Computed values

| Compound | System | Functional | Remark | Result |
|---|---|---|---|---|
| methylated amorphous SiO₂ as a model for SiOCH, with 2.8 Si–CH₃ nm⁻² and 1.4 OH nm⁻² | reaction O-H* + Ru(tmm)(CO)3 → O-Ru(CO)3(tmm·H)* (Ru(tmm)(CO)3 = tricarbonyl(trimethylenemethane)ruthenium) at a full inhibitor layer of butyltrihydroxysilane (bound by Si(nBu)(OH)3 → SiC4H11O3* + H*; 2.8 per nm²), less one molecule per cell,, A = 1.45 nm², P = 10 Pa | transition-state theory on ωB97M-V//r²SCAN+rVV10 | not checked against measurements; a higher saddle may lie on the way; a surface atom is drawn up, over an unknown barrier; an unconfirmed saddle; one patch of a glass that a learned potential made; the slab may have a lower form; with estimated vibrations | Arrhenius activation energy Ea with the adsorbed state as initial state, T = 250 °C 1.92 eV; lg(k/s⁻¹) for the reaction starting from the adsorbed state, 250 °C -5.5; decadic logarithm of the reverse reaction rate constant, k in s⁻¹, at 250 °C -0.3; log10(r_fwd / s⁻¹) per site at 250 °C, reverse reaction neglected -11.7 |
| β-Si3N4(0001) with 6.0 Si-H and 6.0 NH per nm² | reaction Si-H* + SiMe3(NMe2) → Si-NMe2* + SiHMe3 (SiMe3(NMe2) = (dimethylamino)trimethylsilane), 1.50 nm² cell, gas at 10 Pa | transition-state theory on ωB97M-V//r²SCAN+rVV10 | r2SCAN+rVV10 missed its lab check on sticking probabilities; with estimated vibrations | Arrhenius activation energy Ea with the adsorbed state as initial state, T = 250 °C 2.20 eV; lg(k/s⁻¹) for the reaction starting from the adsorbed state, 250 °C -11.0; decadic logarithm of the reverse reaction rate constant, k in s⁻¹, at 250 °C -8.7; log10 of the reactive sticking probability at 250 °C -23.2 |
| bare Ru(0001) | reaction Hf(OtBu)4 → Hf(OtBu)3* + OtBu* (Hf(OtBu)4 = tetrakis(tert-butoxo)hafnium) at a full inhibitor layer of aniline (bound by aniline → C6H6N* + ½ H2; 1.9 per nm²), less one molecule per cell,, 1.57 nm² cell, gas at 10 Pa | transition-state theory on r²SCAN+rVV10 | not checked against measurements; with estimated vibrations | Arrhenius activation energy Ea with the adsorbed state as initial state, T = 250 °C 0.63 eV; log10 of the pre-exponential factor for the reaction from the adsorbed state in s⁻¹ at 250 °C 13.1; lg(k/s⁻¹) for the reaction starting from the adsorbed state, 250 °C 7.0; decadic logarithm of the reverse reaction rate constant, k in s⁻¹, at 250 °C 5.7; log10(r_fwd / s⁻¹) per site at 250 °C, reverse reaction neglected 4.0 |